Computed values

| Compound | Space group | Theory | Result |
|---|---|---|---|
| D019 Fe3Sn | P63/mmc | r²SCAN | compliances at 0 K (S11 + S12) 4.90 1/TPa; compliances at 0 K (S13) -1.51 1/TPa; compliances at 0 K (S33) 4.96 1/TPa |
| Ge3SiO8 | P3221 | r²SCAN | compliances at 0 K (S11 + S12) 12.8 1/TPa; compliances at 0 K (S13) -2.84 1/TPa; compliances at 0 K (S33) 10.4 1/TPa |
| Ta3N5 | Cmcm | r²SCAN | compliances at 0 K (S11) 3.62 1/TPa; compliances at 0 K (S22) 3.23 1/TPa; compliances at 0 K (S33) 2.97 1/TPa; compliances at 0 K (S12) -1.49 1/TPa; compliances at 0 K (S13) -1.04 1/TPa; compliances at 0 K (S23) -0.42 1/TPa |
| Cr5B3 | I4/mcm | r²SCAN | compliances at 0 K (S11 + S12) 1.61 1/TPa; compliances at 0 K (S13) -0.53 1/TPa; compliances at 0 K (S33) 2.19 1/TPa |
| Sn7GeO16 | Immm | r²SCAN | compliances at 0 K (S11) 2.87 1/TPa; compliances at 0 K (S22) 2.74 1/TPa; compliances at 0 K (S33) 2.98 1/TPa; compliances at 0 K (S12) 0.34 1/TPa; compliances at 0 K (S13) -1.14 1/TPa; compliances at 0 K (S23) -0.98 1/TPa |
| Ti2Bi | I4/mmm | r²SCAN | compliances at 0 K (S11 + S12) 8.91 1/TPa; compliances at 0 K (S13) -3.34 1/TPa; compliances at 0 K (S33) 9.49 1/TPa |
| Ba2PrSbO6 | R-3 | r²SCAN | compliances at 0 K (S11 + S12) 4.60 1/TPa; compliances at 0 K (S13) -2.25 1/TPa; compliances at 0 K (S33) 7.55 1/TPa |
| Mn3C | Pnma | r²SCAN | compliances at 0 K (S11) 3.76 1/TPa; compliances at 0 K (S22) 5.22 1/TPa; compliances at 0 K (S33) 4.55 1/TPa; compliances at 0 K (S12) -0.35 1/TPa; compliances at 0 K (S13) -0.80 1/TPa; compliances at 0 K (S23) -0.97 1/TPa |
| LiNbO3-type ZnTiO3 | - | r²SCAN | compliances at 0 K (S11 + S12) 2.53 1/TPa; compliances at 0 K (S13) -1.12 1/TPa; compliances at 0 K (S33) 4.80 1/TPa |
| Mo2Ga2C | P63/mmc | r²SCAN | compliances at 0 K (S11 + S12) 4.00 1/TPa; compliances at 0 K (S13) -1.28 1/TPa; compliances at 0 K (S33) 3.53 1/TPa |
| In3Te4 | R-3m | r2SCAN+rVV10 | compliances at 0 K (S11 + S12) 11.5 1/TPa; compliances at 0 K (S13) -5.62 1/TPa; compliances at 0 K (S33) 32.9 1/TPa |
| rhombohedral Bi2Te3 | R-3m | r2SCAN+rVV10 | compliances at 0 K (S11 + S12) 14.9 1/TPa; compliances at 0 K (S13) -8.58 1/TPa; compliances at 0 K (S33) 41.6 1/TPa |
| 3R-NbS2 | R3m | r2SCAN+rVV10 | compliances at 0 K (S11 + S12) 4.05 1/TPa; compliances at 0 K (S13) -0.73 1/TPa; compliances at 0 K (S33) 22.6 1/TPa |
| AlB2-type YB2 | - | r²SCAN | compliances at 0 K (S11 + S12) 2.65 1/TPa; compliances at 0 K (S13) -0.57 1/TPa; compliances at 0 K (S33) 3.12 1/TPa |
| CoPtO2 | R-3m | r2SCAN+U | compliances at 0 K (S11 + S12) 2.08 1/TPa; compliances at 0 K (S13) -0.43 1/TPa; compliances at 0 K (S33) 1.62 1/TPa |
| LiNbO3-type MgTiO3 | R3c | r²SCAN | compliances at 0 K (S11 + S12) 2.59 1/TPa; compliances at 0 K (S13) -0.87 1/TPa; compliances at 0 K (S33) 4.26 1/TPa |
| marcasite-type RuSb2 | Pnnm | r²SCAN | compliances at 0 K (S11) 5.03 1/TPa; compliances at 0 K (S22) 3.84 1/TPa; compliances at 0 K (S33) 5.62 1/TPa; compliances at 0 K (S12) -1.27 1/TPa; compliances at 0 K (S13) -1.71 1/TPa; compliances at 0 K (S23) -0.17 1/TPa |
| chalcopyrite BeSnAs2 | - | r²SCAN | compliances at 0 K (S11 + S12) 8.08 1/TPa; compliances at 0 K (S13) -3.13 1/TPa; compliances at 0 K (S33) 11.4 1/TPa |
| alpha-TeO2 | - | r²SCAN | compliances at 0 K (S11 + S12) 11.4 1/TPa; compliances at 0 K (S13) -2.24 1/TPa; compliances at 0 K (S33) 12.3 1/TPa |
| AlB2-type MgB2 | P6/mmm | r²SCAN | compliances at 0 K (S11 + S12) 2.08 1/TPa; compliances at 0 K (S13) -0.23 1/TPa; compliances at 0 K (S33) 3.71 1/TPa |
| cristobalite-like GeSe2 | I-42d | r2SCAN+rVV10 | compliances at 0 K (S11 + S12) 83.6 1/TPa; compliances at 0 K (S13) -51.0 1/TPa; compliances at 0 K (S33) 86.1 1/TPa |
| Zn2SiO4 | R-3 | r²SCAN | compliances at 0 K (S11 + S12) 4.46 1/TPa; compliances at 0 K (S13) -1.70 1/TPa; compliances at 0 K (S33) 5.28 1/TPa |
| tetragonal Pt2Si | - | r²SCAN | compliances at 0 K (S11 + S12) 3.08 1/TPa; compliances at 0 K (S13) -1.90 1/TPa; compliances at 0 K (S33) 5.96 1/TPa |
| BaLaAlO4 | P212121 | r²SCAN | compliances at 0 K (S11) 6.00 1/TPa; compliances at 0 K (S22) 6.63 1/TPa; compliances at 0 K (S33) 6.73 1/TPa; compliances at 0 K (S12) -1.14 1/TPa; compliances at 0 K (S13) -1.73 1/TPa; compliances at 0 K (S23) -2.25 1/TPa |
| D8m W5Si3 | - | r²SCAN | compliances at 0 K (S11 + S12) 1.78 1/TPa; compliances at 0 K (S13) -0.72 1/TPa; compliances at 0 K (S33) 2.87 1/TPa |
| LiNbO2 | P63/mmc | r²SCAN | compliances at 0 K (S11 + S12) 1.83 1/TPa; compliances at 0 K (S13) -0.27 1/TPa; compliances at 0 K (S33) 4.04 1/TPa |
| PbSnTe2 | R3m | r2SCAN+rVV10 | compliances at 0 K (S11 + S12) 15.9 1/TPa; compliances at 0 K (S13) -7.25 1/TPa; compliances at 0 K (S33) 32.4 1/TPa |
| SrAu3In3 | Pmmn | r²SCAN | compliances at 0 K (S11) 13.5 1/TPa; compliances at 0 K (S22) 20.0 1/TPa; compliances at 0 K (S33) 11.9 1/TPa; compliances at 0 K (S12) -7.59 1/TPa; compliances at 0 K (S13) -1.99 1/TPa; compliances at 0 K (S23) -6.10 1/TPa |
| Mg4IrPdSi2 | P-6m2 | r²SCAN | compliances at 0 K (S11 + S12) 3.14 1/TPa; compliances at 0 K (S13) -0.83 1/TPa; compliances at 0 K (S33) 7.55 1/TPa |
| GaAlN2 | P3m1 | r²SCAN | compliances at 0 K (S11 + S12) 2.15 1/TPa; compliances at 0 K (S13) -0.51 1/TPa; compliances at 0 K (S33) 2.76 1/TPa |
| orthorhombic GdScO3 | - | r²SCAN | compliances at 0 K (S11) 4.16 1/TPa; compliances at 0 K (S22) 5.57 1/TPa; compliances at 0 K (S33) 4.49 1/TPa; compliances at 0 K (S12) -1.50 1/TPa; compliances at 0 K (S13) -1.21 1/TPa; compliances at 0 K (S23) -1.49 1/TPa |
| HoNiC2 | Amm2 | r²SCAN | compliances at 0 K (S11) 4.98 1/TPa; compliances at 0 K (S22) 3.10 1/TPa; compliances at 0 K (S33) 3.88 1/TPa; compliances at 0 K (S12) -0.43 1/TPa; compliances at 0 K (S13) -1.02 1/TPa; compliances at 0 K (S23) -1.38 1/TPa |